DFT results

Compound & Symmetry & System & Theory & Remark & Result \\
\hline
freestanding AlN thin film with (10$\bar{1}$0) orientation and 6 cation layers derived from the wurtzite structure (P63mc) & - & 2×1 cell, with 2 HCl taken up on each face per 31 Å² cell & LDA on r2SCAN+rVV10 geometries & not checked against measurements & surface energy γ (mean of both faces, relative to the crystal and free HCl at 0 K) -0.96 J m-2; total energy referenced to the bulk P63mc wurtzite crystal and isolated HCl molecules (T = 0 K) -153.6 meV per cation; binding energy per adsorbed HCl relative to the pristine film (negative for favorable binding) -3.292 eV \\
the reaction SiH3OC(CH3)(CHC(CH3)(O))* → acac* + SiH3* on Ru/Si-terminated CsCl-type RuSi(110) & - & acac: acetylacetonate & harmonic transition-state theory on RPBE//rev-vdW-DF2 & a lower, chelated state may have been missed; it probably has a faster way to split & log10 k$_{fwd}$ (s⁻¹) at 200 °C 3.3; log10 k$_{fwd}$ (s⁻¹) at 300 °C 5.0; log10 k$_{fwd}$ (s⁻¹) at 400 °C 6.2 \\
low-density non-crystalline InGaZnO$_4$ (mass density 5.24 g/cm³) & - & Ga atom (bonded to 4 O; 3.43 Å from the defect) at an O vacancy holding one H (charge +1; as H on metal; the missing O was bonded to 1 In, 1 Ga and 1 Zn; nearest metals Zn at 1.8 Å, In at 2.0 Å, Ga at 2.8 Å, Zn at 3.0 Å and Zn at 3.3 Å) & LAK on r2SCAN geometries & such values missed their lab check; a learned potential made the glass; the structure isn't a minimum in HSE06 & C_Q(⁷¹Ga) -16.7 MHz \\
vanadium on B's site in free-standing monolayer h-BN & - & - & dielectric-dependent range-separated hybrid r2SCAN & the conduction band edge is a weakly bound state; such values missed their lab check & donor ionization energy (+/0) 5.68 eV; (0/-) acceptor level below the conduction band 2.36 eV \\
β-Si$_3$N$_4$ & P6$_3$/m & chromium-for-silicon substitution, in its lowest form at each charge & r2SCAN & the supercell may bias an open shell's anisotropy; not checked against measurements & sensitivity of the defect formation energy to biaxial tensile strain in the (001) plane, charge state -2, electron chemical potential at the VBM -252 meV/%; lowest slope of formation energy vs. tensile strain among defect orientations, uniaxial stress along [100], charge -2, Fermi level at the valence band maximum -104 meV/%; max ∂E$_{form}$/∂ε for [100] uniaxial stress, tension positive, maximum taken over orientations, charge state q = -2, ε$_F$ = VBM -16 meV/% \\
W/o-Hf$_{0.5}$Zr$_{0.5}$O$_2$/W stack in short circuit ((001)-oriented Pca2_1 film, (110)-oriented metal) & - & 8 cation planes thick, ordered alloy, at +1% biaxial strain, bcc W strained to fit the film, abrupt single-domain model, polarization counted from cubic fluorite & PBEsol on r2SCAN+rVV10 geometries & the same calculation in r2SCAN+rVV10 missed its lab check; includes any change in the interface's bonding & n-type Schottky barrier for P away from the electrode relative to P toward it -0.27 eV \\
near-interface V_Si in a SiO$_2$/Si$_{0.75}$Ge$_{0.25}$(001) stack (Si$_{0.75}$Ge$_{0.25}$ strained to Si) & - & 4.8 Å into the Si0.75Ge0.25 from interface 2, at a site bonded to 1 Ge + 3 Si, Fermi level at the VBM of Si0.75Ge0.25, against Si & HISS & one site in one model; a nearby site is lower; a lower state of another sort isn't counted; includes a wider rearrangement of the stack; not checked against measurements & defect formation energy in charge state -2 5.94 eV \\
bare Pt(111) & - & reaction Ru(C6H6)(chd) → C12H13Ru* + H* (by C-H scission; Ru(C6H6)(chd) = (benzene)(1,3-cyclohexadiene)ruthenium), 1.07 nm² cell & optB88-vdW//r2SCAN+rVV10 & r2SCAN+rVV10 missed its lab check on barriers; its electronic state is in doubt; the saddle may be that of another motion & ΔE$_{TS}$ (vs. separated reactants) -0.95 eV \\
Si–H bond cleavage in the silicon cluster model Si(SiH$_3$)$_2$(OH)-H by OH⁻ in aqueous solution & - & 3 further explicit waters, etchant at 1 mol/L, associative path & ωB97M-V/SMD//B3LYP-D4 & this method missed its lab check & Gibbs energy change ΔG for forming the prereaction complex from the separated reactants at 25 °C -13.5 kJ/mol; activation free energy from the separated reactants to the first transition state (Si–O bond formation) at 25 °C 38.5 kJ/mol; free energy ΔG of the reaction intermediate referenced to infinitely separated reactants (adduct, 25 °C) 11.8 kJ/mol; G$_{rel}$ of TS2 (Si-H scission, 2 H transfers, T = 25 °C, isolated reactants as zero) 38.2 kJ/mol; product-complex free energy at 25 °C, referenced to the free reactants -84.6 kJ/mol \\
neutral Ni atom interacting with a neutral Ge atom in vacuum & - & lowest electronic state found, relative to the separate atoms & scalar-relativistic PBE0 & not checked against measurements & interatomic potential energy U(r) at r = 2 Å -2.045 eV \\
the gas-phase ligand exchange WCl6 + AlH(CH3)2 → WHCl5 + Al(CH3)2Cl & - & - & CCSD(T)//ωB97X-D3(BJ) & not checked against measurements & enthalpy of reaction at 298 K -96.2 kJ/mol \\
gas-phase reaction Li(dmamp) → Li + dmamp & - & dmamp: 1-dimethylamino-2-methyl-2-propoxo & a collision-limit estimate on ωB97M(2)//PBE0-D3(BJ) & not checked against measurements & log10 of an upper bound on the high-pressure rate constant in s⁻¹ at 200 °C -28.1; log10 of an upper bound on the high-pressure rate constant in s⁻¹ at 300 °C -20.2; log10 of an upper bound on the high-pressure rate constant in s⁻¹ at 400 °C -14.6 \\
first transition state in the aqueous cleavage of the Ge-O bond of GeH3-OH by HF with H3O⁺ & - & 3 further explicit waters, etchant at 1 mol/L, its parts already together, associative path; at this point: Ge-F forms and H transfer & ωB97M-V/SMD//B3LYP-D4 & - & Wiberg index of the scissile Ge–O bond to the leaving group 0.45; net atomic charge of the germanium centre from intrinsic atomic orbitals 0.81 e; IAO atomic charge on the departing O atom -0.70 e; Ge-F Wiberg bond order (forming bond) 0.22 \\
neutral Ne atom interacting with a neutral K atom in vacuum & - & lowest electronic state found, the interaction energy over the bare nuclei's repulsion & scalar-relativistic r2SCAN & not checked against measurements & Coulomb screening function at an internuclear distance of 0.4 Å 0.133; Coulomb screening function at an internuclear distance of 0.45 Å 0.113; Coulomb screening function at an internuclear distance of 0.5 Å 0.0943; Coulomb screening function at an internuclear distance of 0.6 Å 0.0632; Coulomb screening function at an internuclear distance of 0.7 Å 0.0432; Coulomb screening function at an internuclear distance of 0.8 Å 0.0308 \\
In & I4/mmm & body-centred tetragonal structure, in tension along [110], other stresses relaxed & r2SCAN & in r2SCAN the structure is unstable, or nearly so, even before it's strained & small-strain Young's modulus 18.3 GPa \\
SiO/Al$_3$Ti(110) (Al-terminated) & - & - & optB88-vdW//rev-vdW-DF2 & the same calculation in rev-vdW-DF2 missed its lab check; some starts fell apart, so it may be short-lived & adsorption energy ΔE$_{ads}$ (exothermic negative) -2.55 eV; formation energy E$_f$ with respect to gaseous H$_2$O, SiH$_4$ and H$_2$ -1.33 eV \\
reactant complex of the gas-phase oxidative addition Rh(Me-amd)(CO)2 + HCl → RhH(Me-amd)Cl(CO)2 & - & singlet; Me-amd: N,N'-dimethylacetamidinate & ωB97X-D3(BJ) & - & ΔS with respect to the free reactants at 298 K and 1 bar -134.5 J/(mol K); net Hirshfeld charge on the first reactant moiety 0.09 e \\
gaseous GeCl(NH2)2 & - & name: diamidochlorogermanium & PBE0-D3(BJ)//ωB97X-D3(BJ) & not checked against measurements & vertical IE 8.32 eV; adiabatic ionisation potential (AIP) 6.87 eV; EA_v 1.39 eV; adiabatic electron affinity 2.31 eV; vertical photodetachment energy of the anion 3.33 eV \\
Ge & Fd$\bar{3}$m & slip by 1/2[110] on the (001) plane, between atomic planes 1.42 Å apart & PBEsol on r2SCAN geometries & not checked against measurements & unstable stacking energy, atoms relaxed only perpendicular to the fault plane 1683 mJ/m² \\
gaseous IrCp(CO)(thf) & - & thf: tetrahydrofuran & PBE0-D3(BJ) & - & μ 4.64 D; E$_{HOMO}$ -4.58 eV; calculated E$_{gap}$ (HOMO-LUMO) 4.02 eV; E$_{ZPE}$ 556.2 kJ/mol; molar entropy under standard conditions of pressure, 298 K 491 J/(mol K); wavenumber of the strongest IR-active mode in the harmonic approximation 2016 cm^-1 \\
gaseous Zn(OMe)2 & - & name: dimethoxozinc & CCSD(T)//ωB97X-D3(BJ) & not checked against measurements & vertical IE 10.00 eV; adiabatic ionisation potential (AIP) 9.60 eV; adiabatic electron affinity 0.38 eV; vertical photodetachment energy of the anion 1.66 eV \\
the second transition state in the aqueous cleavage of the Ti-N bond of Ti(OH)3-NH2 (a cluster model of the oxidised surface of a nitride of Ti) by HO2⁻ (keeping its O-O bond) & - & 3 further explicit waters, etchant at 1 mol/L, a path on which the metal first binds the new group; at this point: Ti-N breaks & B3LYP-D4/C-PCM & - & Ti-N bond distance (bond to the leaving group) 3.067 Å; imaginary frequency magnitude 172 cm^-1 \\
alpha-quartz SiO$_2$ & P3$_2$21 & iron in an interstitial position, charge +1, spin 3/2, about C2 symmetry, nucleus: O with 2 Si at 1.61 to 1.63 Å, 2.95 Å from the atom with the most spin, mean of 2 alike & r2SCAN on HSE06 geometries & in a test radical the isotropic part was over 25% off the all-electron value & isotropic ¹⁷O hyperfine constant A$_{iso}$ 1.40 MHz; anisotropic part b of the ¹⁷O hyperfine interaction (A∥ = a$_{iso}$ + 2b) -0.44 MHz \\
clean Ru(0001) & - & reaction Ru(chd)(CO)3 → Ru(chd)(CO)3* (between the inhibitors; Ru(chd)(CO)3 = tricarbonyl(1,3-cyclohexadiene)ruthenium) at a full inhibitor layer of butanal (bound by butanal → C4H7O* + ½ H2; 3.8 per nm²), less one molecule per cell,, 1.57 nm² cell, gas at 10 Pa & transition-state theory on r2SCAN+rVV10 & not checked against measurements; from a constrained structure, not a true saddle; the inhibitors move aside, over an unknown barrier; the top may be a constrained point on the way into the layer; with estimated vibrations & log10 of the site-normalised net rate (s⁻¹) at 150 °C, parallel reactions not considered -0.7; log10 of the site-normalised net rate (s⁻¹) at 250 °C, parallel reactions not considered -1.3; log10 of the site-normalised net rate (s⁻¹) at 350 °C, parallel reactions not considered -1.6 \\
neutral Ne atom interacting with a neutral Nb atom in vacuum & - & lowest electronic state found, relative to the separate atoms & scalar-relativistic r2SCAN & not checked against measurements & interatomic potential energy U(r) at r = 1.8 Å 1.995 eV; interatomic potential energy U(r) at r = 2 Å 0.714 eV; interatomic potential energy U(r) at r = 2.2 Å 0.246 eV; interatomic potential energy U(r) at r = 2.4 Å 0.085 eV; interatomic potential energy U(r) at r = 2.6 Å 0.030 eV \\
corundum-type Ga$_2$O$_3$ & - & arsenic-for-oxygen substitution & r2SCAN & - & no. of unpaired electrons for defect charge +5 0.0; no. of unpaired electrons for defect charge +4 1; no. of unpaired electrons for defect charge +3 0.0; no. of unpaired electrons for defect charge +1 0.0; no. of unpaired electrons for defect charge -1 0.0; As site-projected magnetic moment inside the PAW augmentation sphere, defect charge +4 0.35 μ_B \\
CsCl-type RuAl(110) with 8.0 C atoms/nm², randomly deposited and annealed & - & mean of 2 samples, 101 Å² surface cell & r2SCAN & not checked against measurements & fraction of reflected electrons with conserved in-plane wavevector 0.61; interband reflection fraction for electrons 0.38 \\
BaSnO$_3$ crystallized in a perovskite lattice & - & (001) film at +3% biaxial strain, space group Fmmm & r2SCAN+rVV10 & not checked against measurements; its symmetry isn't settled & average Ba bond length 2.952 Å; minimum first-shell bond length R$_{min}$ of Ba 2.901 Å; Ba-site ECoN 11.9; largest barium shift from the ideal position 0.00 Å; average Sn bond length 2.085 Å; minimum first-shell bond length R$_{min}$ of Sn 2.027 Å \\
gaseous i-C3F7I & - & name: heptafluoro-2-iodopropane & B2GP-PLYP-D3(BJ)//ωB97X-D3(BJ) & - & vertical IE 10.39 eV; adiabatic ionisation potential (AIP) 10.20 eV \\
a-InGaZnO (In:Ga:Zn = 2:2:1) & - & mean spectrum of 8 random O atoms, defect-free, quenched sample 4, 1 eV broadening, energy scale calibrated to ZnO's measured peak & LAK with a full core hole on r2SCAN geometries & such values missed their lab check; a learned potential made the glass & oxygen K-edge photoabsorption onset (defined by σ reaching 0.25 Mb) 531.69 eV; center of mass of the O K-edge XAS spectrum between 528 and 548 eV 538.54 eV; X-ray energy at which the O K-edge absorption has its only peak 534.4 eV \\
the reaction CF3CCHC(CF3)O* → CF3CCHC(CF2)O* + F* on Al-terminated θ-CuAl2(001) & - & - & harmonic transition-state theory on r2SCAN+rVV10//rev-vdW-DF2 & the same calculation in rev-vdW-DF2 missed its lab check on barriers & base-10 logarithm of the per-site reverse rate constant in s⁻¹ at 300 °C and unit coverages -7.9 \\
cubic GaAs & - & pair made of a nitrogen-for-arsenic substitution and a vacant gallium site, charge -2, spin 1/2, about C1 symmetry, nucleus: Ga with 4 As at 2.46 to 2.50 Å, 2.47 Å from the atom with the most spin & HSE06 & - & spin-up minus spin-down electron count in the atom's Voronoi cell 0.036 electrons; net s-electron spin within the atom's projector augmented-wave sphere 0.002 electrons; integrated p spin density inside the atomic PAW sphere 0.022 electrons; d contribution to the site's PAW-sphere spin magnetisation 0.006 electrons \\